r2SCAN meta-GGA gives SnInMg₂La [I4mm, no. 107] a La 5d PDOS at E_F (states/eV/La atom) of 1.46, a La 4f PDOS at E_F (states/eV/La atom) of 0.16, an In 5s PDOS at E_F (states/eV/In atom) of 0.13, an In 5p PDOS at E_F (states/eV/In atom) of 0.51, a Sn 5s PDOS at E_F (states/eV/Sn atom) of 0.090 and a Sn 5p PDOS at E_F (states/eV/Sn atom) of 0.32.
r2SCAN meta-GGA gives AgCu₈ [Immm, no. 71] a number of electrons in occupied 3d states per Cu atom of 9.8, a copper 3d band centre (filled states only, Fermi level at zero) of -2.93 eV, a number of electrons in occupied 4d states per Ag atom of 9.8 and a silver 4d band centre (filled states only, Fermi level at zero) of -5.29 eV.